First-principles data

Formula	Symmetry	measured	Method	Remark	Result
AlB<sub>2</sub>As<sub>3</sub>	P-3m1, no. 164	-	PBE+D3(BJ)	-	V/N 16.2 Å³/atom
Hf<sub>2</sub>CN	P4/mmm, no. 123	-	SevenNet-l3i5 (machine-learned potential)	-	C44 136.3 GPa
InS	P6<sub>3</sub>/mmc, no. 194	InS (Pnnm): formation enthalpy -0.716 eV/atom (298 K)	PBE+D3	doubtful: it includes the strain energy of another functional's geometry	formation energy from the elements -0.61 eV/atom
Hg<sub>2</sub>PCl	P3m1, no. 156	-	PBE+D4	-	formation energy from the elements -0.12 eV/atom